When an In atom (with a share of the trapped electrons; neighbours O at 2.08, 2.28, 2.32 and 2.46 Å; nearest metal Zn at 2.61 Å; 3.8 Å from the defect) at interstitial H (charge -1; as a hydroxyl; nearest metals Zn at 2.4 Å, In at 2.7 Å, In at 2.8 Å, Ga at 2.9 Å and In at 3.1 Å) in a-In–Ga–Zn–O with cation ratio In:Ga:Zn = 2:2:1 is calculated with LAK ΔSCF on r2SCAN geometries (remark: not checked against measurements; a learned potential made the glass; metals trap two of the electrons, and in HSE06 such forms are almost never as stable as charge +1; without the cell's charged background, about 0.2 eV higher per unit of positive charge), the In 3d chemical shift in binding energy, referenced to the average of all In sites in the defect-free film is -0.49 eV.
When the cleavage of the Si–N bond by aqueous F⁻ in the Si(CH2SiH3)(OH)2-NHSiH3 cluster model of SiCN (3 added explicit waters, c(etchant) = 1 mol/L, along the associative path) is calculated with ωB97M-V/SMD//B3LYP-D4 (remark: this method missed its lab check; ωB97M-V's Si-N barriers are far below those from measured etch rates), the overall free-energy barrier ΔG‡ (25 °C, largest climb from the reactants or any earlier minimum) is 80.5 kJ mol⁻¹, the log10 of the per-bond transition state theory rate in s⁻¹ at 25 °C in 1 M etchant is -1.3 and the decimal logarithm of the second-order Eyring rate coefficient per bond in dm³ mol⁻¹ s⁻¹ at 25 °C and infinite dilution is -1.3.
When As-substituted Si3Ge (P-4m2, 2.08% of Si atoms replaced, dopant density 7.5×10²⁰ cm⁻³) (ordered alloy, periodic array of neutral dopants, site beside 2 Si and 2 Ge, at the undoped r2SCAN lattice, site symmetry mm2, no spin-orbit coupling) is calculated with r²SCAN (remark: not checked against measurements; another form is close in energy, and other methods may prefer it), the change in VBM energy due to doping, with the host atom cores as reference is -0.053 eV, the unfolded weight at the valence band edge Ev is 99 %, the As share of the VB edge is 1.6 %, the doping-induced conduction band edge shift (aligned at the host cores) is -0.038 eV, the Bloch character retained by the conduction band edge is 99 % and the As contribution to the conduction band minimum is 1.9 %.
We ran r2SCAN + defect scattering theory on Zr on the Al site (Zr_Al) in cubic Al3Zr in Pm-3m, cubic (remark: not checked against measurements) and found that its specific residual resistivity (dilute limit) is 18.4 μΩ cm per at.%.
When SiBr2Cl2(ads) → SiBrCl2(ads) + Br(ads) on Si-terminated Mo5Si3(110) is calculated with rev-vdW-DF2 (remark: this method missed its lab check; DFT didn't follow the whole path), the activation barrier relative to the adsorbed reactant is 0.31 eV and the apparent activation energy relative to the gas-phase reactant is -0.16 eV.
When a C atom (bonded to 3 H and C; one of 2 alike) of intact adsorbed iPrOH on hydroxyl-covered monoclinic HfO2(-111) with OH densities of 2.3 nm⁻² (terminal) and 2.3 nm⁻² (bridging) (adsorption density 0.76 nm⁻²) is calculated with HSE06 ΔSCF on r2SCAN+rVV10 geometries (remark: its lab check passed, but had no case like this), the C 1s core ionization energy (relative to the vacuum level of the surface with no adsorbate, calibrated using one experimental peak) is 290.22 eV.
When EtOH adsorbed on TiN(111), with a full layer of O in the places of the next N, and H on one O in three (molecular adsorbate, areal density 1.08 nm⁻²) is calculated with r2SCAN+rVV10 (remark: not checked against measurements; an idealized termination), the adsorption energy E_ads (negative = exothermic) is -0.79 eV.
When orthorhombic Li4Ba3Bi4 in Immm, orthorhombic (r2SCAN-optimized geometry with lattice parameters a < b < c) is calculated with GGA-PBEsol (remark: without dispersion, so weakly bound layers or chains may lie too far apart), the ρ₀λ product along a (constant mean free path approximation) is 75.6 ×10⁻¹⁶ Ω m², the ρ₀λ product along b (constant mean free path approximation) is 47.1 ×10⁻¹⁶ Ω m², the product of bulk resistivity and electron mean free path for current along c, with constant mean free path is 217 ×10⁻¹⁶ Ω m² and the ρλ product (constant mean free path, from the direction-averaged conductivity) is 76.8 ×10⁻¹⁶ Ω m².